Calculated properties

free-standing HfO$_2$ slab (parent phase: monoclinic P21/c, orientation: ($\bar{1}$11), cation layers: 6), bare, doped with 1 Al for Hf and 1 F for O per 44 Å² cell, dopants in the second cation layer by one-shot HSE06 on r2SCAN+rVV10 orbitals and geometries (remark: not checked against measurements) => solution energy (taking up corundum and HF and giving off monoclinic HfO2 and H2O) 0.266 eV per Al